Within r²SCAN+rVV10, the reaction Zr-O + NH3 → Zr-NH2 + H-O of one molecule with one Zr-O bond in amorphous phase of ZrSiO4 (at one 1.93 Å bond picked for a low transition state and for a low product, with the attacked Zr bonded to 7 O, and the leaving O to 2 Zr at an angle of 116° to the bond, with the molecule beside it, before it reacts) (remark: a learned potential made the glass; other bonds change too) is found to have a Bader charge of the attacked Zr of 2.62 e, a Bader charge of the leaving O of -1.18 e, a Bader charge of the molecule's N of -1.30 e and a Bader charge of the transferred H of 0.48 e.
Within r²SCAN+rVV10, the reaction Zr-O + HBr → Zr-Br + H-O of one molecule with one Zr-O bond in amorphous phase of ZrO2 (at a 2.38 Å Zr–O bond taken as representative, attacked Zr coordinated to 6 O, leaving O to 4 Zr at angles of 86°, 92° and 92° to the bond, FS) (remark: a learned potential made the glass; other bonds change too; the molecule falls apart with no barrier) is found to have a Bader charge of the attacked Zr of 2.59 e, a Bader charge of the leaving O of -1.31 e, a Bader charge of the molecule's Br of -0.57 e and a Bader charge of the transferred H of 0.58 e.